Within rev-vdW-DF2, triclinic Cd4AsPCl2 in P1 is found to have a relative energy taking the Pm atomic ordering with 46% unlike-species pairs as zero of -41.59 meV atom⁻¹.

Within GFN1-xTB (tight binding), In8P3As5 in Pm (Pm order with 33% unlike pairs) is found to have a relative energy taking the Pm atomic ordering with 46% unlike-species pairs as zero of 2.612 meV atom⁻¹.

Within PBEsol, triclinic CaCd2ZnO4 in P1 (remark: doubtful: it includes the strain energy of another functional's geometry) is found to have a relative energy taking the Pm atomic ordering with 46% unlike-species pairs as zero of 2.687 meV atom⁻¹.

Within r2SCAN, monoclinic ordered CdSe0.375Te0.625 in Pm (ordering with Pm symmetry, 50% of pairs unlike) is found to have a relative energy taking the Pm atomic ordering with 46% unlike-species pairs as zero of -4.593 meV atom⁻¹.